formula & space group & case & functional & out-of-plane strain ε⊥ for the (0001) orientation [%] \\
\hline
Ta4RuS8 & P-3m1 & -1.5% biaxial strain in the (0001) plane & PBE+D3(BJ) & 0.671 \\